trigonal Sc₂BaS₃ (P3̄m1), tantalum-on-scandium substitution (Ta_Sc), sublattice concentration 1/8
functional: MACE-MPA-0 (machine-learned potential)
remark: doubtful
substitution energy: 3.32 eV

tetragonal AuAgCs₂Cl₂Br₄(100) (I4/mmm), 7.5 Å thin film
functional: HSEsol
calculated electronic band gap: 2.23 eV